{"formula": "monoclinic NaLi3C2O6", "sg": "#12", "case": "under an applied pressure of 12 GPa", "xc": "TPSS", "direction-averaged hole mass m_h (harmonic mean) [mₑ]": 1.919}
{"formula": "In3GaSe4", "sg": "Pm", "xc": "r2SCAN+D4", "direction-averaged hole mass m_h (harmonic mean) [mₑ]": 0.200}
{"formula": "InGaSSe", "case": "atomically thin sheet, in-plane strain: -1%, biaxial", "xc": "DFT-r2SCAN", "direction-averaged hole mass m_h (harmonic mean) [mₑ]": 0.298, "energy difference ΔE with respect to the unstrained lattice [meV/atom]": 1.937, "average in-plane stress (tensile positive) [N/m]": -0.948}
{"formula": "orthorhombic ordered Hf0.75Zr0.25Se2", "sg": "#25", "xc": "revPBE", "remark": "doubtful: the gap is so narrow that the bands may be inverted", "direction-averaged hole mass m_h (harmonic mean) [mₑ]": 0.266}
{"formula": "beta-Si3N4", "sg": "P63/m", "case": "-1% biaxial strain in the (0001) plane", "xc": "GFN1-xTB (tight binding)", "direction-averaged hole mass m_h (harmonic mean) [mₑ]": 1.655, "energy difference ΔE with respect to the unstrained lattice [meV/atom]": 2.920, "direction-averaged in-plane stress σ_ip (positive for tension) [GPa]": -4.168}
{"formula": "ZrTi3O8", "sg": "P2/m", "case": "+3% biaxial strain in the (100) plane, other dimensions held", "xc": "DFT-PBE", "direction-averaged hole mass m_h (harmonic mean) [mₑ]": 2.431, "energy difference ΔE with respect to the unstrained lattice [meV/atom]": 28.55, "direction-averaged in-plane stress σ_ip (positive for tension) [GPa]": 13.15}
{"formula": "rhombohedral Pb2Sn2S3Se", "sg": "#160", "xc": "DFT-r2SCAN", "remark": "doubtful: the gap is so narrow that the bands may be inverted", "direction-averaged hole mass m_h (harmonic mean) [mₑ]": 0.099}
{"formula": "trigonal C5Si", "sg": "#156", "xc": "DFT-PBE", "direction-averaged hole mass m_h (harmonic mean) [mₑ]": 0.536}
{"formula": "tetragonal TlNaCl2", "sg": "#123", "xc": "DFT-PBEsol", "direction-averaged hole mass m_h (harmonic mean) [mₑ]": 0.949}
{"formula": "monoclinic LuBiTa2Se8", "sg": "#8", "xc": "DFT-r2SCAN", "direction-averaged hole mass m_h (harmonic mean) [mₑ]": 0.972}
{"formula": "rhombohedral PbMgSeTe", "sg": "#160", "xc": "DFT-PBE", "direction-averaged hole mass m_h (harmonic mean) [mₑ]": 0.272}
{"formula": "Zn3STe2", "sg": "C222", "xc": "DFT-PBE", "direction-averaged hole mass m_h (harmonic mean) [mₑ]": 0.232}
{"formula": "Cd3ZnSeTe3", "sg": "R3m", "xc": "DFT-PBEsol", "direction-averaged hole mass m_h (harmonic mean) [mₑ]": 0.140}
{"formula": "monoclinic BaO6BrCl", "sg": "#9", "case": "ε_biax = +2.4% in the (010) plane", "xc": "PBE+D3", "remark": "doubtful", "direction-averaged hole mass m_h (harmonic mean) [mₑ]": 5.958}
{"formula": "trigonal MgAl2SnO6", "sg": "#164", "case": "ε_biax = -3% in the (0001) plane", "xc": "PBE+D3(BJ)", "remark": "doubtful: the gap is so narrow that the bands may be inverted", "direction-averaged hole mass m_h (harmonic mean) [mₑ]": 1.071}
{"formula": "Mg3ZnSe4", "sg": "P-6m2", "xc": "DFT-PBEsol", "direction-averaged hole mass m_h (harmonic mean) [mₑ]": 0.234, "G_Hill [GPa]": 16.50, "Young's modulus (Voigt–Reuss–Hill average) [GPa]": 44.96, "elastic constant C11 [GPa]": 77.00, "elastic constant C12 [GPa]": 61.30}
{"formula": "TiPb2O6", "sg": "C222", "xc": "DFT-PBEsol", "remark": "doubtful", "direction-averaged hole mass m_h (harmonic mean) [mₑ]": 7.672}
{"formula": "MgCdPbGeO6", "sg": "R3", "xc": "DFT-PBEsol", "direction-averaged hole mass m_h (harmonic mean) [mₑ]": 1.845}
{"formula": "monoclinic LiScAs2O7", "sg": "#5", "xc": "GLLB-SC", "remark": "doubtful", "direction-averaged hole mass m_h (harmonic mean) [mₑ]": 2.042}
{"formula": "tetragonal Sc2InAlN4", "sg": "#119", "xc": "DFT-PBEsol", "direction-averaged hole mass m_h (harmonic mean) [mₑ]": 0.662}
{"formula": "calcite-type LuBO3", "case": "ε_biax = -1% in the (0001) plane", "xc": "DFT-r2SCAN", "direction-averaged hole mass m_h (harmonic mean) [mₑ]": 1.318, "energy difference ΔE with respect to the unstrained lattice [meV/atom]": 2.479, "direction-averaged in-plane stress σ_ip (positive for tension) [GPa]": -2.996}
{"formula": "rhombohedral Cd2SnGeO6", "sg": "#146", "xc": "DFT (LDA)", "remark": "doubtful", "direction-averaged hole mass m_h (harmonic mean) [mₑ]": 2.505}
{"formula": "Sn3Ge2SiN8", "sg": "Pm", "case": "+0.75% uniaxial strain along [100]", "xc": "RPBE", "remark": "doubtful", "direction-averaged hole mass m_h (harmonic mean) [mₑ]": 1.845}
{"formula": "ZrS2", "sg": "P21/c", "case": "-1.6% biaxial strain in the (010) plane", "xc": "GFN1-xTB (tight binding)", "direction-averaged hole mass m_h (harmonic mean) [mₑ]": 0.766, "energy difference ΔE with respect to the unstrained lattice [meV/atom]": 2.269, "direction-averaged in-plane stress σ_ip (positive for tension) [GPa]": -1.061}
{"formula": "sulvanite-type Cu3TaSe4", "sg": "P-43m", "xc": "optB88-vdW", "direction-averaged hole mass m_h (harmonic mean) [mₑ]": 0.638}
{"formula": "trigonal ordered SnS1.75Se0.25", "sg": "#156", "case": "uniaxial strain ε = +3% along [0001]", "xc": "PBE+D3(BJ)", "direction-averaged hole mass m_h (harmonic mean) [mₑ]": 0.504, "energy difference ΔE with respect to the unstrained lattice [meV/atom]": 1.491, "uniaxial stress (tension positive) [GPa]": 0.713}
{"formula": "ordered Zn0.5Hg0.5Br2", "case": "atomically thin sheet, in-plane strain: +1.2%, biaxial", "xc": "PBE+D4", "direction-averaged hole mass m_h (harmonic mean) [mₑ]": 0.833, "energy difference ΔE with respect to the unstrained lattice [meV/atom]": 1.468, "average in-plane stress (tensile positive) [N/m]": 0.492}
{"formula": "monoclinic InAlO3", "sg": "#8", "xc": "mBJ", "direction-averaged hole mass m_h (harmonic mean) [mₑ]": 3.323}
{"formula": "orthorhombic Bi2Al4O9", "sg": "#55", "xc": "DFT-r2SCAN", "direction-averaged hole mass m_h (harmonic mean) [mₑ]": 1.897}
{"formula": "LaYGeI2", "case": "sheet, +0.75% biaxial strain in its plane", "xc": "PW91+SOC", "direction-averaged hole mass m_h (harmonic mean) [mₑ]": 0.446}
{"formula": "HfZrTi2O8", "sg": "Imm2", "case": "+1.6% biaxial strain in the (001) plane, other dimensions held", "xc": "DFT-PBEsol", "direction-averaged hole mass m_h (harmonic mean) [mₑ]": 2.614, "energy difference ΔE with respect to the unstrained lattice [meV/atom]": 7.140, "direction-averaged in-plane stress σ_ip (positive for tension) [GPa]": 6.403}
{"formula": "monoclinic Y2In3AlN6", "sg": "#8", "case": "keeping the Y2Sc3AlN6 lattice", "xc": "WC", "remark": "doubtful", "direction-averaged hole mass m_h (harmonic mean) [mₑ]": 0.261}